{"formula": "ZnSiN2", "sg": "R3m", "xc": "PBEsol", "remark": "without LO-TO splitting", "top optical phonon [cm-1]": 999}
{"formula": "intermetallic AgCu2Sn", "sg": "P4/mmm", "xc": "LDA", "remark": "without LO-TO splitting", "top optical phonon [cm-1]": 183}